HSE06 hybrid DFT run on C12H18N4O (P-1) finished: calculated band gap E_g = 5.78 eV
HSE06 hybrid DFT run on Sb3AsS6 (Pmc2_1, No. 26) finished: calculated band gap E_g = 1.45 eV
HSE06 hybrid DFT run on Na8VP4 (Fd-3m) finished: calculated band gap E_g = 0.00 eV
HSE06 hybrid DFT run on Pu2UK2Se6 (C2/m, No. 12) finished: calculated band gap E_g = 1.84 eV
HSE06 hybrid DFT run on β-cadmium orthotellurate finished: calculated band gap E_g = 2.44 eV
r²SCAN+rVV10 run on BaSb2 (Pc, No. 7) finished: calculated band gap E_g = 0.44 eV
HSE06 hybrid DFT run on Bi2CoO3(SO4) (Pbcm) finished: calculated band gap E_g = 3.92 eV
HSE06 hybrid DFT run on BiSrRbCl6 (P-31c, No. 163) finished: calculated band gap E_g = 5.30 eV